Calculated properties

When the reaction RuCp2 → Ru(C5H5)* + C5H5* (opening one of the surface's Si-O bonds; RuCp2 = bis(cyclopentadienyl)ruthenium) on dried amorphous SiO2, with strained, exposed Si and 1.4 free OH per nm² (1.45 nm² cell, gas at 10 Pa) is calculated with transition-state theory on HSE06-D3(BJ)//r2SCAN+rVV10 (remark: r2SCAN+rVV10 missed its lab check on sticking probabilities; an unconfirmed saddle; one patch of a glass that a learned potential made; the slab has a lower form; with estimated vibrations), the Arrhenius E_a of the reaction from the adsorbed state at 250 °C is 1.17 eV, the decadic logarithm of the rate coefficient in s⁻¹ for reaction out of the adsorbed state at 250 °C is 0.9, the decadic logarithm of the reverse reaction rate constant, k in s⁻¹, at 250 °C is 7.6 and the log10 of the forward rate per site in s⁻¹ at 250 °C, ignoring the reverse reaction is -3.8.